Calculated properties

amorphous InGaZnO4, O atom (bonded to 4 In; 2.68 Å from the defect) at interstitial H (charge -1; as H on metal; nearest metals Zn at 1.7 Å, In at 1.8 Å, Zn at 2.8 Å, In at 2.8 Å and Ga at 2.9 Å) by r2SCAN (remark: not checked against measurements; a learned potential made the glass; usually not the lowest form at this charge; without the cell's charged background, about 0.2 eV higher per unit of positive charge; with the core hole its sign may differ) -> initial-state O 1s binding-energy shift (relative to its element's mean in the defect-free film) -0.31 eV, initial-state O 1s binding-energy shift (relative to the same atom without the defect) -0.31 eV
the gas-phase dissociative ionization e⁻ + IrHF2 → IrF2 + H⁺ + 2 e⁻ by ωB97M-V//ωB97X-D3(BJ) (remark: not checked against measurements; unsure, as CCSD(T) disagrees) -> thermochemical threshold energy at 0 K 16.07 eV
reaction Mo(acac)* → Mo(CH3C(O)CHC(CH2)O)* + H* on Mo(321), acac: acetylacetonate by RPBE//rev-vdW-DF2 (remark: this method puts whole depositions too far uphill) -> reaction energy (each species adsorbed separately) -0.57 eV
amorphous indium gallium zinc oxide with an atomic ratio of In:Ga:Zn = 3:2:1, Ga atom (neighbours O at 1.79, 1.83 and 1.87 Å; nearest metal Ga at 2.73 Å; 1.84 Å from the defect) with the most spin in its sphere at an O vacancy (charge +1; the missing O was bonded to 2 In and 2 Ga; nearest metals Ga at 1.8 Å, Ga at 1.9 Å, In at 2.2 Å, In at 2.4 Å and Ga at 3.5 Å) by LAK on r2SCAN geometries (remark: not checked against measurements; a learned potential made the glass; the isotropic part lacks core polarization; this form is never the stable one in HSE06) -> isotropic ⁶⁹Ga hyperfine coupling 744 MHz, principal ⁶⁹Ga hyperfine value (smallest in size) 680 MHz, principal ⁶⁹Ga hyperfine value (middle in size) 686 MHz, principal ⁶⁹Ga hyperfine value (largest in size) 865 MHz
N in an interstitial site of the (112) symmetric tilt grain boundary about [1-10] in θ-CuAl2, interstitial site of lowest energy, 1 impurity atom per 0.83 nm² by r2SCAN (remark: not checked against measurements) -> segregation energy from an interstitial site in bulk CuAl2 (negative if bound) 0.06 eV
V_O + F near the interface of a-SiO2 on a-InGaZnO4, 3.1 Å into the a-InGaZnO4 from interface 2 by HISS (remark: one site in one model; shallow levels aren't counted) -> stable charge across the gap of amorphous InGaZnO4 1 e
gaseous RuH2F2⁻, doublet, anion of: difluorodihydridoruthenium by ωB97X-D3(BJ) -> Ru-H distance (center to ligand) 1.563 Å, Ru-F distance (center to ligand) 1.971 Å, F-Ru-F angle 152 degrees, F-Ru-H angle 99 degrees, H-Ru-H angle 96 degrees
Al at N's lattice site in an m-HfO2(001) stack between TiN(111) electrodes, outermost electrode layer at interface 1, site coordinated by 6 Ti, 6.3×10¹³ cm⁻² by PBEsol (remark: one site in one model; the defect moves or rebonds away from this site) -> Bader charge of the Al atom 0.68 e
gaseous Al(CH3CH(CH2)CH3)2(Me-amd), Me-amd: N,N'-dimethylacetamidinate by PBE0-D3(BJ) -> Al-C distance (centre to ligand) 1.979 Å, shortest Al-N distance (centre to ligand) 1.941 Å, longest Al-N distance (centre to ligand) 1.944 Å, intrinsic atomic orbital charge on the central Al 1.06 e, Bader charge on the central Al 2.38 e
SiO2(101) (α-cristobalite, OSiMe3: 2.4 nm⁻², OH: 2.4 nm⁻²), Ga atom (bonded to 3 C, and to O of the surface) of intact adsorbed GaMe3, coverage 0.61 × 10¹⁴ cm⁻² by PBEsol ΔSCF on r2SCAN+rVV10 geometries (remark: not checked against measurements; one of several forms of this termination) -> core-level Ga 2p3/2 binding-energy shift (relative to Ga bonded to 3 C in gaseous GaMe3) -1.93 eV
non-crystalline HfO2 layer over a non-crystalline In3GaZn2O8 underlayer, N on O's site with added H (charge +3; spin moment 1 μB; 1.8 Å into the amorphous In3GaZn2O8 from the interface; nearest its centre are Zn at 1.1 Å, O at 1.5 Å and H at 1.9 Å) in a stack by PBEsol on HSE06 geometries (remark: atoms' shifts narrowly missed their lab check; one small model of the interface; includes a wider rearrangement of the stack; atoms move off their sites; a lower structure may be missing) -> initial-state O 1s binding-energy shift caused by the defect (one atom 3.0 Å from the defect's centre, the 2nd highest in value of 3 sorts there) 0.71 eV, initial-state O 1s binding-energy shift caused by the defect (one atom 3.0 Å from the defect's centre, the highest in value of 3 sorts there) 2.39 eV, initial-state Hf 4f binding-energy shift caused by the defect (one atom 3.1 Å from the defect's centre) 0.32 eV, initial-state In 3d binding-energy shift caused by the defect (one atom 3.2 Å from the defect's centre) 0.43 eV, initial-state O 1s binding-energy shift caused by the defect (one atom 3.6 Å from the defect's centre) 0.20 eV, initial-state O 1s binding-energy shift caused by the defect (one atom 3.7 Å from the defect's centre) 0.81 eV
the gas-phase oxidative addition CuCp + NH3 → CuH(NH2)Cp by ωB97M-V//ωB97X-D3(BJ) (remark: this method missed its lab check on activation energies) -> activation enthalpy at 298 K (from separated reactants, triplet path) 240.6 kJ/mol